Q: What does r2SCAN-D4/SMD//B3LYP-D4 give for the aqueous oxidation of the Ge-Ge bond of GeH3-GeH3 (a cluster model of germanium) by H2O2 (3 further explicit waters, etchant at 1 mol/L, one-step oxidation) (remark: this method missed its lab check)?
A: The Gibbs energy of the reactant complex relative to the separated reactants (25 °C) is 28.8 kJ/mol, the Gibbs energy of the transition state relative to the separated reactants (2 Ge-O bonds form, Ge-Ge breaks, O-O breaks and 4 H transfers, 25 °C) is 113.6 kJ/mol and the Gibbs energy of the product complex relative to the separated reactants (25 °C) is -326.8 kJ/mol.

Task: estimate the binary-encounter-Bethe (BEB) theory on Hartree-Fock orbitals with an ωB97M-V threshold result for gaseous TiH2Cl (name: chlorodihydridotitanium) (remark: not checked against measurements; Hartree-Fock's electronic state may differ from DFT's).
Answer: total electron-impact ionization cross section at 70 eV 7.98 Å², total electron-impact ionization cross section at 100 eV 7.61 Å², total electron-impact ionization cross section at 200 eV 5.92 Å², total electron-impact ionization cross section at 500 eV 3.44 Å² and total electron-impact ionization cross section at 1000 eV 2.08 Å²

Q: What does r2SCAN give for V_O + 2 H near the a-SiO2/a-InGaZnO4 interface (0.7 Å into the amorphous InGaZnO4 from interface 2) (remark: one site in one model; the passivant doesn't stay bonded at the defect; its depth differs with its charge; this method missed its lab check)?
A: The O-H bond length (charge state +4) is 0.971 Å, the harmonic O-H stretch wavenumber (charge state +4) is 3651 cm-1, the anharmonic O-H stretch wavenumber (charge state +4) is 3456 cm-1, the harmonic O-D stretch wavenumber (charge state +4) is 2658 cm-1 and the anharmonic O-D stretch wavenumber (charge state +4) is 2554 cm-1.

Task: estimate the RPBE on rescaled r2SCAN geometries result for F bound to the Ti vacancy in dititanium nitride (Ti2N) in P42/mnm (F next to 5 Ti and 2 N, including the vacancy's formation, F taken from F2 gas, removed Ti referred to the pure element) (remark: not checked against measurements).
Answer: solution energy (without zero-point energy) 0.07 eV and solution energy (with zero-point energy from r2SCAN) 0.09 eV

Q: What does HSE06 give for a V_O complex with 2 N replacing 2 neighboring O, near the a-Al2O3/a-In3GaZn2O8 interface (0.4 Å into the amorphous In3GaZn2O8 from interface 1) (remark: one site in one model; a metastable level; the glass itself may hold the carrier; an unsure charge correction; this method missed its lab check)?
A: The transition level above valence band of amorphous In3GaZn2O8 (+4/+3) is 2.17 eV.

Q: What does transition-state theory on r2SCAN+rVV10 give for the reaction Si-O + HCl → Si-Cl + H-O of one molecule with one Si-O bond in porous organosilicate glass (SiCOH) with two methyl groups to three Si (modelled as Si27C18O45H54) (at one 1.63 Å bond picked for a low product, with the attacked Si bonded to 3 O and 1 C, and the leaving O to 2 Si at an angle of 151° to the bond) (remark: not checked against measurements; the glass is a bond-switching model; rough, as the saddle's unstable mode wasn't resolved; no tunnelling or back reaction)?
A: The log10 of the prefactor in s⁻¹ (including the zero-point term, 25 °C) is 10.6, the log10 of the rate constant in s⁻¹ (once the molecule is beside the bond, 400 °C) is 1.7, the log10 of the rate per bond in s⁻¹ (in equilibrium with the gas at 1 bar, 400 °C) is -2.6, the log10 of the prefactor in s⁻¹ (including the zero-point term, 400 °C) is 11.1, the log10 of the rate constant in s⁻¹ (once the molecule is beside the bond, 900 °C) is 5.9 and the log10 of the rate per bond in s⁻¹ (in equilibrium with the gas at 1 bar, 900 °C) is 0.8.

Task: estimate the DD-RSH-CAM result for interstitial Cr (Cr_i) in tetragonal lead(II) titanate (remark: a lower state may be missing; less sure for a partly filled d or f shell; a less sure level; this method missed its lab check).
Answer: transition level above valence band (+1/0) 3.36 eV and transition level below conduction band (+1/0) 0.52 eV

Task: estimate the rev-vdW-DF2 result for SiClF2* dissociation to SiF2* + Cl* on the NiSi(111) surface exposing both Ni and Si (remark: this method missed its lab check).
Answer: activation barrier from the adsorbed reactant 0.25 eV

Task: estimate the ωB97M-V//r2SCAN+rVV10 result for Ta(NtBu)(NEt2)3 adsorbed on amorphous HfO2 with 6.7 OH per nm² (coverage 0.42 per nm², intact) (remark: not checked against measurements; one small patch, and a learned potential made the glass; at best metastable, as a reacted form is lower in r2SCAN+rVV10).
Answer: adsorption energy (negative if bound) -1.59 eV

Q: What does r2SCAN+rVV10 give for a C atom (in C5H5; bonded to H and 2 C, and to Cu of the surface; one of 4 alike) of the adsorbed product of the step RuCp2 → Ru(C5H5)* + C5H5* on uncovered (111) face of copper (coverage 1.14 per nm²) (remark: the product may have lower forms)?
A: The bond length C-H is 1.08 Å, the shortest bond length C-C is 1.42 Å, the longest bond length C-C is 1.44 Å, the bond length C-Cu (to the surface) is 2.18 Å and the height above the adsorbate-free surface's top heavy atom is 2.2 Å.

Task: estimate the r2SCAN result for interstitial Rh (Rh_i) in beta-trisilicon tetranitride in P63/m (net spin 1 μB at charge 0 and 0 μB at charge -1) (remark: this method missed its lab check).
Answer: transition level above valence band (0/-1) 3.08 eV and transition level below conduction band (0/-1) 1.91 eV

Task: estimate the r2SCAN+rVV10 result for wurtzite Al0.75Sc0.25N with Ga on 16.7% of the cation sites ((0001) film at -3% biaxial strain, one quasi-random Al28Sc12Ga8N48 cell, uniform polarization reversal through the layered hexagonal structure).
Answer: volume per cation site (at the transition state) 20.52 Å³, c/a ratio (at the transition state) 1.544 and computed band gap (at the transition state) 2.66 eV

Q: What does ωB97M-V//ωB97X-D3(BJ) give for formation of the F⁺ fragment ion from gaseous MnF2⁺ by neutral loss of MnF (remark: not checked against measurements)?
A: The dissociation energy at 0 K is 11.89 eV.

Task: estimate the harmonic transition-state theory on RPBE//rev-vdW-DF2 result for the reaction Al(hfac)Cl2* → AlCl2* + hfac* on Al-terminated θ-CuAl2(001) (hfac: hexafluoroacetylacetonate) (remark: DFT didn't follow the whole path).
Answer: log10 of the forward rate constant in s⁻¹ (200 °C) 6.4, log10 of the forward rate constant in s⁻¹ (300 °C) 7.7, log10 of the forward rate constant in s⁻¹ (400 °C) 8.6 and log10 of the reaction probability per collision from the gas (300 °C) -4.7

Q: What does RPBE give for the Si adatom on Si-terminated fluorite NiSi2(111) (ideal cut, lowest-energy termination) (remark: the same calculation in r2SCAN missed its lab check on pure metals' adatoms; this ideal face wouldn't be stable in equilibrium)?
A: The migration barrier is 1.04 eV.

Q: What does PBEsol ΔSCF on r2SCAN+rVV10 geometries give for a surface O atom (bonded to 2 Si; 2.9 Å below the adsorbate-free surface's top heavy atom) beside reacted acetylacetone (enol) (turned into C6H11O2 (with CH3 from the slab, on Si)) on a-SiO2 (4.1 Si-CH3/nm²) (coverage 0.69 per nm²) (remark: its lab check passed, but had no case like this; one small patch, and a learned potential made the glass; other products may be lower)?
A: The core-level O 1s binding energy (from the vacuum level of the adsorbate-free surface, calibrated to one measured line) is 537.33 eV and the core-level O 1s binding-energy shift (relative to the substrate's own line) is 0.02 eV.